Computed values

| Formula | Case | Method | Remark | Result |
|---|---|---|---|---|
| R3c LiNbO₃ with a 180° domain wall on (112̄0) | Y wall, both axes perpendicular to the polar direction strained by -3% | r²SCAN+rVV10 | not checked against measurements | domain wall formation energy (DWE) 194.1 mJ/m²; domain-wall motion barrier per unit wall area 62.1 mJ/m²; electric field at which the barrier to whole-wall motion vanishes at 0 K 7.8 MV/cm; polarisation change across the domain wall 179.8 μC/cm2; expansion normal to the domain wall -1 pm; largest Bloch-like polar displacement in the wall 0.03 Å |
| (010) 180° domain wall in orthorhombic Pca21 Hf₀.₇₅₀Ce₀.₂₅₀O₂ | Pbca-type wall with reversal of the tetragonal pattern, polar layer facing polar layer, one random supercell of 168 sites | r²SCAN on r²SCAN+rVV10 geometries | not checked against measurements | domain wall formation energy (DWE) -6 mJ/m² |